Computed values

When Se substituting for Sb (site 2 of 3) in Ga6P2AsSb3 (space group P3m1) (1 in 9) is calculated with BEEF-vdW, the calculated HOMO-LUMO gap is 0.000 eV. When Mg2Hf2Pt3 (space group R3m) is calculated with HSE06, the calculated HOMO-LUMO gap is 0.074 eV. We ran AK13 on AuSnAs (space group P1) and found that its calculated HOMO-LUMO gap is 0.152 eV. We ran HSE06+D3(BJ) on a neutral Au vacancy (site 1 of 2) in AuAsS4 (space group P-1) (36-atom cell) and found that its calculated HOMO-LUMO gap is 1.318 eV, its net spin magnetization integrated over the cell is 1 Bohr magnetons and its maximum site-projected spin moment is 0.267 Bohr magnetons. When Pb-site Au in CsPbInCl6 (space group P312) (1 out of 6) is calculated with HSE06, the calculated HOMO-LUMO gap is 1.880 eV, the net spin magnetization integrated over the cell is 1 Bohr magnetons and the maximum site-projected spin moment is 0.489 Bohr magnetons. We ran HSE06 on O-site P in MgCdZn2O4 (space group I-4) (1 out of 16) and found that its calculated HOMO-LUMO gap is 0.000 eV. When V substituting for Zn in ilmenite-type ZnTiO3 (space group R-3) (7.14% V) is calculated with r2SCAN50, the calculated HOMO-LUMO gap is 5.869 eV, the net spin magnetization integrated over the cell is 3 Bohr magnetons and the maximum site-projected spin moment is 2.443 Bohr magnetons. We ran r2SCANh on Mg-site Ti in wurtzite magnesium telluride (1 out of 24) and found that its calculated HOMO-LUMO gap is 2.439 eV, its net spin magnetization integrated over the cell is 2 Bohr magnetons and its maximum site-projected spin moment is 1.633 Bohr magnetons.